Simulation summary

[HSE06] Sc2InAuO6 (No. 2) (remark: doubtful: it includes the strain energy of another functional's geometry): energy of mixing from Sc3AuO6 and In3AuO6 in the P-1 structure = 0.717 meV/atom
[HSE06] Ta4P4TeSe3 (No. 5): density of states within about 0.4 eV of the Fermi level = 0.283 states/eV per atom, energy of mixing from TaPSe and TaPTe in the Immm structure = 20.70 meV/atom
[HSE06] HfTiOS (R3m): energy of formation = -1.82 eV/atom
[r²SCAN+D3(BJ)] RbAuS (No. 63): mean electronic relative permittivity = 4.313, long-wavelength refractive index (mean over directions) = 2.077
[r2SCAN] Ba2Mg2SeS3 (No. 25), uniaxial strain ∥ [001]: -1%: lattice constant a = 4.304 Å, lattice constant b = 5.095 Å, lattice constant c = 9.536 Å, density = 3.958 g/cm³, mean distance to the nearest neighbour = 2.674 Å, shortest distance from Mg to its first shell of neighbours = 2.461 Å
[r2SCAN] Hf3Ti2In (No. 65), at 1.5 GPa: longest distance from Ti to its first shell of neighbours = 3.159 Å, change in volume = -1.336 %
[HSE06] Cd3STe2 (No. 5): energy of formation = -0.51 eV/atom
[mBEEF] YClI2 (No. 12) (remark: doubtful: it includes the strain energy of another functional's geometry): energy of formation = -2.04 eV/atom